Computed values

Compound & Symmetry & System & Functional & Remark & ΔE$_{f}$ [eV per atom] & expt. \\
\hline
tetragonal TaNbS$_{2}$F$_{4}$ & P4/mmm, No. 123 & 1/1 superlattice & PET-MAD-S 1.6 (machine-learned potential) & - & -2.24 & - \\
orthorhombic ZrSnHf$_{2}$O$_{8}$ & Cmmm, No. 65 & 1/1 superlattice & SevenNet-l3i5 (machine-learned potential) & - & -2.99 & - \\
fluorite-type SrCl$_{2}$ & Fm$\bar{3}$m, No. 225 & - & LDA & doubtful: it includes the strain energy of another functional's geometry & -2.72 & formation enthalpy -828.4 kJ/mol (298 K) \\
monoclinic Mg$_{4}$S$_{2}$SeTe & Pm, No. 6 & - & PET-MAD-S 1.6 (machine-learned potential) & - & -1.45 & - \\
orthorhombic AgAuO & Cmme, No. 67 & - & SevenNet-l3i5 (machine-learned potential) & doubtful: it relaxed to a cell whose proportions differ from the given one's by over 8% & -0.06 & - \\
tetragonal La$_{2}$MnCoGe$_{2}$ & P$\bar{4}$m2, No. 115 & - & PBEsol & doubtful & -0.56 & - \\
hexagonal ZrWN$_{2}$ & P$\bar{6}$m2, No. 187 & - & PBEsol & - & -1.10 & - \\
monoclinic GaAlSbAs & Cm, No. 8 & 2/2 superlattice & PBEsol & - & -0.21 & - \\
monoclinic Sn$_{4}$S$_{2}$SeTe & Pm, No. 6 & - & LDA & doubtful: it includes the strain energy of another functional's geometry & -0.42 & - \\
hexagonal LaCuSn & P6$_{3}$/mmc, No. 194 & - & PBEsol & - & -0.60 & - \\
TiWCo4Al2 & P4/mmm & 1 + 1 superlattice & rSCAN & doubtful: it includes the strain energy of another functional's geometry & -0.35 & - \\
millerite (NiS) & R3m & - & PBEsol & - & -0.47 & formation enthalpy -82 kJ/mol (millerite, 298.15 K) \\
trigonal Hf$_{2}$Mo$_{2}$CN$_{3}$ & P3m1, No. 156 & - & r2SCAN & doubtful: it includes the strain energy of another functional's geometry & -0.79 & - \\
orthorhombic Ca$_{2}$PbSn$_{5}$ & Pmmm, No. 47 & - & PBEsol & - & -0.45 & - \\
tetragonal NiAgCu$_{2}$Al$_{2}$ & P4mm, No. 99 & 1/1 superlattice & SCAN & doubtful: it includes the strain energy of another functional's geometry & -0.30 & - \\
monoclinic Al$_{3}$Ga$_{3}$As$_{2}$Sb$_{4}$ & Pc, No. 7 & 2/2 superlattice & PBE & - & -0.20 & - \\